GGA-PBEsol gives BaSrAg2P2 (P-3m1) a GH of 37.88 GPa, an E_Hill of 94.26 GPa, a single-crystal elastic constant C11 of 135.2 GPa, a single-crystal elastic constant C12 of 42.76 GPa, a single-crystal elastic constant C13 of 35.15 GPa and a single-crystal elastic constant C33 of 78.09 GPa.
MACE-MPA-0 (machine-learned potential) predicts that Sr2CaPbTe4 (#10) (+1.5% strain applied along the [001] axis) has an average volume per atom of 36.3 Å³/atom.
r2SCAN meta-GGA predicts that KGaTe2 (#122) has an average volume per atom of 36.4 Å³/atom.
WC predicts that Ca2Pd3Ga (R-3m) has a ΔHf of -0.82 eV atom⁻¹.
DFT-LDA gives ordered InAs0.4Sb0.6 (#44) a theoretical band-gap energy of 0.00 eV. As measured, InAs0.4Sb0.6 (alloy, F-43m) has an optical gap of 0.1 eV (298 K, approximate composition of gap minimum; may be raised by Moss-Burstein shift, optical absorption).
PET-MAD-S 1.6 (machine-learned potential) gives Hf5Mo (#65) (remark: without LO-TO splitting) a highest optical phonon frequency at Γ of 191 cm-1.
GAM predicts that WGeSi (#43) has a ΔHf of -0.41 eV atom⁻¹.
r2SCAN meta-GGA predicts that ordered Sr0.5Ca0.5O (#141) has a ΔHf of -3.10 eV atom⁻¹.
HSE06+D3(BJ) predicts that VWS3Se (#156) has a single-crystal elastic constant C44 of 24.30 GPa, a maximum local spin moment of 1.041 μ_B and a Poisson's ratio from the Hill-averaged bulk and shear moduli of 0.214.
HSEsol predicts that CrCu5 (#65) (remark: not the ground state) has a theoretical band-gap energy of 0.00 eV.
SevenNet-l3i5+D3(BJ) (machine-learned potential) gives CdSbO2F (#11) (+1% biaxial (100) strain at constant perpendicular cell length) a wavenumber of the lowest-lying optical phonon at the Brillouin zone centre (negative if imaginary) of -59.46 cm-1.
MACE-MPA-0 (machine-learned potential) gives Li5PTe (#123) a ΔHf of -0.76 eV atom⁻¹.
RPA@r²SCAN predicts that Hf2Rh2AsP (P-4m2) has a ΔHf of -0.99 eV atom⁻¹.
PET-MAD-S 1.6 (machine-learned potential) predicts that BaCu2Al (#166) has a wavenumber of the lowest-lying optical phonon at the Brillouin zone centre (negative if imaginary) of 51.90 cm-1.
optPBE-vdW gives Sn4S6TeSe (P3m1) a mh* (harmonic average over directions) of 0.556 m0 and a mixing energy relative to Sn2S3Se and Sn2S3Te in the P-3m1 structure of 2.436 meV per atom.
LC-ωPBE predicts that CsRbHCl (#160) (+0.8% (0001) biaxial strain) has an average volume per atom of 35.4 Å³/atom.
r²SCAN+D4 gives lithium hydroselenide (#40) a wavenumber of the lowest-lying optical phonon at the Brillouin zone centre (negative if imaginary) of 80.81 cm-1, a relative permittivity εr (electronic contribution, averaged over directions) of 3.291 and a directionally averaged long-wavelength refractive index of 1.814.
MS-PBEl gives AlPbO3 (#162) an average volume per atom of 15.3 Å³/atom.
r2SCAN meta-GGA predicts that Co2Ir (#187) (lattice fixed to that of Ru2Ir) has a net spin moment of 1.52 μB per atom.
GFN1-xTB (tight binding) gives wurtzite beryllium telluride (+0.75% (11-20) biaxial strain) an average volume per atom of 21.7 Å³/atom.
GGA-PBEsol predicts that Sr2NaO2Br (#166) has a CBM effective mass of 0.52 m0.
DFT-LDA gives divanadium trisulfide (#167) (at p = 4 GPa) an average volume per atom of 14.3 Å³/atom.
DFT-LDA predicts that KTaO2 (#194) has a ΔHf of -2.61 eV atom⁻¹.
GGA-PBEsol predicts that BeAl2TeSe3 (#1) has a vt (polycrystal) of 2.555 km s⁻¹ and a θD^el of 294.9 K.
GGA-PBEsol gives ordered In0.75Ga0.25Te0.25S0.75 (#6) a CBM effective mass of 0.37 m0.
PET-OMat-S (machine-learned potential) predicts that La3ZnN3 (#123) has a GH of 58.59 GPa, an E_Hill of 148.7 GPa, a single-crystal elastic constant C11 of 178.5 GPa, a single-crystal elastic constant C12 of 80.12 GPa, a single-crystal elastic constant C13 of 64.65 GPa and a single-crystal elastic constant C33 of 188.7 GPa.
PET-OMAD-S (machine-learned potential) gives ordered Hf0.75Zr0.25C (#221) an average volume per atom of 12.4 Å³/atom.
r2SCAN meta-GGA gives Zr2Ti2Ru (R-3m) a ΔHf of -0.35 eV atom⁻¹.
evGW0@r²SCAN predicts that ordered Si0.5Ge0.5 (#44) (-2.4% biaxial (001) strain at constant perpendicular cell length) has a theoretical band-gap energy of 0.46 eV. As measured, Si0.5Ge0.5 (alloy, amorphous) has an optical gap of 1.45 eV (film, hydrogenated a-Si,Ge:H, about 50 at.% Ge, glow discharge, Tauc plot).
PET-MAD-S 1.6 (machine-learned potential) gives InBiTe2 (R3m) a bulk modulus K of 30 GPa.
TASK gives BaNiZnCl6 (P312) a net spin moment of 0.22 μB per atom.
GGA-PBEsol gives Hf2MoPt (#225) a density of states within about 0.2 eV of the Fermi energy of 0.342 states/eV per atom and an average Fermi velocity of 4.642 10⁵ m/s.